compound, symmetry, method, remark, crystal density [g/cm³]
hexagonal FeV4S8, P63/mmc, DFT-r2SCAN, -, 3.97
tetragonal NpSbTe, P4/nmm, r2SCAN+rVV10, -, 9.28
orthorhombic SrTcO3, Imma, DFT-r2SCAN, -, 6.27
C10H8CaF4O6, C2/c, r2SCAN+rVV10, -, 1.66
tetragonal BaCuZnSn2, I-4m2, DFT-r2SCAN, -, 6.75
tetragonal La2Au3Al4Ge, P-4m2, DFT-r2SCAN, -, 8.42
tetragonal TiVBi, I4/mmm, r2SCAN+rVV10, elastically unstable, 7.87
Pu3Pb, Pm-3m, DFT-r2SCAN, -, 14
Mg2Ir5ZnB2, P4/mbm, DFT-r2SCAN, -, 14.1
tetragonal CuTiF6, I4/mmm, DFT-r2SCAN, -, 3.21
tetragonal La2ZnAs4, P-4m2, DFT-r2SCAN, -, 6.36
Na3Si17, Fd-3m, DFT-r2SCAN, -, 2.28